Computed values

crystal & system & method & ZPE contribution to the overall reaction energy, from the separated reactants to the product [eV] \\
\hline
otherwise H-passivated Si(110) surface & reaction SbH3(g) → SbH2* + H* (dissociative adsorption) at two top atoms that surface each other across a trough (bare Si and bare Si), lateral cell area of 1.25 nm² & r²SCAN+rVV10 & 0.09 \\